First-principles data

Q: What does HSE06 with spin–orbit coupling give for Al0.5625Ga0.4375As0.6875P0.3125/AlAs on GaAs(001)?
A: The electron barrier from the first layer into the second is -0.075 eV, the hole barrier from the first layer into the second is 0.156 eV, the theoretical first layer's gap is 1.890 eV and the theoretical second layer's gap is 1.971 eV.

Task: estimate the r²SCAN+rVV10 with HSE06 band edges result for the monoclinic Al2O3(100)/cubic SrTiO3(100) heterointerface.
Answer: valence offset (film less substrate) -0.26 eV and conduction offset (film less substrate) 3.04 eV

Task: estimate the HSE06 with spin–orbit coupling result for a Ga0.6875In0.3125As/Al0.3125In0.6875P heterostructure, strained to InP (110).
Answer: electron barrier from the first layer into the second 0.623 eV, hole barrier from the first layer into the second 0.552 eV, theoretical first layer's gap 0.537 eV and theoretical second layer's gap 1.712 eV

Q: What does r²SCAN+rVV10 give for a film of trigonal Mg3Sb2(0001) on monoclinic Y2S3(10-1)?
A: The work of separation is 0.66 J/m², the shortest distance across is 2.47 Å and the interface dipole is 0.30 eV.

Q: What does r²SCAN+rVV10 give for P63/mmc NbSe2(0001) on R-3m CuInO2(01-12)?
A: The shortest distance across is 2.85 Å and the interface dipole is 0.95 eV.

Q: What does r2SCAN give for the FeNi–SiGe(110) interface?
A: The interface energy is 1.76 J/m².

Task: estimate the r²SCAN+rVV10 result for a film of tetragonal TaP(101) on tetragonal Ba2TiSi2O8(110).
Answer: shortest distance across 1.94 Å

Task: estimate the r²SCAN with HSE06 band edges result for the NbSi2–AlGaN2(0001) interface (remark: this method failed its lab check).
Answer: electron barrier 2.05 eV and hole barrier 2.13 eV